{"compound": "bare NiSi(010), in the setting Pnma, whose b is the shortest axis", "system": "C atom (bonded to H and 2 C, and to Si of the surface) of intact adsorbed MgCp2, coverage 0.89 per nm²", "method": "r2SCAN on r2SCAN+rVV10 geometries", "remark": "the thin slab distorts; the surface is metastable, as it has a lower form; partly dissociated, with a bond stretched by over 18%; at best metastable, as a reacted form is lower", "Bader effective charge of carbon in the ground state [e]": -0.58, "final-state Bader charge of C, including the core-hole charge [e]": -1.40, "Bader electrons gained by the adsorbate upon core-hole creation (overestimates the charge transfer)": 0.62}
{"compound": "sinoite (disilicon dinitride oxide)", "system": "silicon vacancy, μ_tot(q = -2) = 0 μB, μ_tot(q = -3) = 1 μB, q = -3 in a metastable atomic configuration", "method": "r²SCAN", "remark": "a lower electronic state was found; such values missed their lab check", "ΔE_rel at q = -2, initial geometry q = -3 [eV]": 1.75, "ΔE_rel at q = -3, initial geometry q = -2 [eV]": 3.48}
{"compound": "gaseous V(OH)⁺", "system": "quartet, cation of: hydroxovanadium", "method": "ωB97X-D3(BJ)", "E_ZPE [eV]": 0.317}
{"compound": "bare Ir(111) surface", "system": "C atom (in C4MoO4; bonded to O and Mo, and to Ir of the surface) of reacted Mo(CO)6 (split into C4MoO4 (on Ir) and 2 × CO (on Ir)), at a coverage of 0.98/nm²", "method": "PBEsol ΔSCF on r2SCAN+rVV10 geometries", "remark": "not checked against measurements; other products may be lower", "C 1s core-level shift (work function of the adsorbate-free surface added) with respect to C bound to O and Mo in gaseous molybdenum hexacarbonyl [eV]": -2.26}
{"compound": "adsorbate-free Si(100) with buckled Si-Si dimers in a p(2×2) arrangement", "system": "Si atom (in SiH3; bonded to 3 H, and to Si of the surface) of reacted SiH3(NEt2) (split into SiH3 (on Si) and C4H10N (on Si)), at a coverage of 0.85/nm²", "method": "PBEsol ΔSCF on r2SCAN+rVV10 geometries", "remark": "its lab check passed, but had no case like this; other products may be lower", "Si 2p3/2 BE (vs. E_vac of the adsorbate-free surface, one-point calibration to experiment) [eV]": 104.94, "ΔE_B(Si 2p3/2) relative to the substrate line [eV]": 0.60}
{"compound": "SiH3(NMe2) adsorbed on bare wurtzite ZnO(10-10)", "system": "molecularly adsorbed at 0.75 per nm²", "method": "r2SCAN+rVV10", "remark": "at best metastable, as a reacted form is lower in r2SCAN+rVV10", "surface deformation energy [eV]": 0.42, "E_def(adsorbate) [eV]": 1.27, "interaction term of the adsorption energy, with adsorbate and surface in their deformed geometries [eV]": -3.21, "E_c^nl contribution to E_ads [eV]": -0.40}
{"compound": "wurtzite AlN", "space_group": "P63mc", "system": "Ni on Al's site, net spin 2 μB at charge -1 and 1 μB at charge -2", "method": "r²SCAN", "remark": "this method missed its lab check", "(-1/-2) defect level above the top of the valence band [eV]": 4.17, "(-1/-2) defect level below the bottom of the conduction band [eV]": 0.73}
{"compound": "bare RuAl(110)", "system": "O atom (bonded to H and Si, and to Ru of the surface) of intact adsorbed SiMe3(OH), coverage 1.00 per nm²", "method": "r2SCAN ΔSCF on r2SCAN+rVV10 geometries", "remark": "not checked against measurements", "core-level O 1s binding-energy shift (relative to O bonded to H and Si in gaseous SiMe3(OH), after adding the adsorbate-free surface's work function) [eV]": -0.69, "initial-state part of the O 1s shift (relative to O bonded to H and Si in gaseous SiMe3(OH), after adding the adsorbate-free surface's work function) [eV]": 2.09, "final-state (screening) part of the O 1s shift (relative to O bonded to H and Si in gaseous SiMe3(OH), after adding the adsorbate-free surface's work function) [eV]": -2.78}
{"compound": "211 MAX phase AlCTa2", "system": "r2SCAN-relaxed structure", "method": "r2SCAN + Boltzmann transport with a constant mean free path", "remark": "this method missed its lab check; so anisotropic that a polycrystal's value can lie far from the mean", "low-field ordinary Hall constant at 295 K for a field applied along the a direction (positive if hole-like) [×10⁻¹⁰ m³/C]": -3.88, "normal Hall coefficient at 295 K in a weak magnetic field parallel to c (negative for n-type conduction) [×10⁻¹⁰ m³/C]": -1.43, "directional mean of the ordinary Hall coefficient for ω_cτ ≪ 1 at 295 K (R_H < 0 for electrons) [×10⁻¹⁰ m³/C]": -3.06}
{"compound": "gas-phase dissociative electron attachment e⁻ + AsH2(NMe2) → AsH2 + NMe2⁻", "method": "CCSD(T)//ωB97X-D3(BJ)", "remark": "not checked against measurements", "reaction threshold energy from thermochemistry at 0 K [eV]": 1.79}
{"compound": "pristine W(110)", "system": "inhibitor layer of pyridine (bound by pyridine → C5H4N* + ½ H2), 1.48 nm² supercell", "method": "r2SCAN+rVV10", "remark": "this method missed its lab check on layers' densities and losses", "differential adsorption reaction energy per molecule, 0 → 0.7 molecules/nm² (negative = exothermic) [eV]": -2.52, "differential adsorption reaction energy per molecule, 0.7 → 1.3 molecules/nm² (negative = exothermic) [eV]": -2.52, "differential adsorption reaction energy per molecule, 1.3 → 2 molecules/nm² (negative = exothermic) [eV]": -2.47, "differential adsorption reaction energy per molecule, 2 → 2.7 molecules/nm² (negative = exothermic) [eV]": -2.09, "differential adsorption reaction energy per molecule, 2.7 → 3.4 molecules/nm² (negative = exothermic) [eV]": -1.42, "differential adsorption reaction energy per molecule, 3.4 → 4 molecules/nm² (negative = exothermic) [eV]": -1.09}
{"compound": "a-InGaZnO (In:Ga:Zn = 4:2:3)", "system": "O atom (of a hydroxyl; neighbours Ga at 1.89 Å (which has 5 O), Zn at 1.93 Å (4 O); H at 0.995 Å; 0.99 Å from the defect) at interstitial H (charge +1; as a hydroxyl; nearest metals Ga at 2.3 Å, Zn at 2.4 Å, Ga at 2.8 Å, In at 3.1 Å and Zn at 3.2 Å)", "method": "r2SCAN ΔSCF", "remark": "a learned potential made the glass; without the cell's charged background, about 0.2 eV higher per unit of positive charge", "ΔE_B(O 1s) with respect to the pristine-film O average [eV]": 1.48}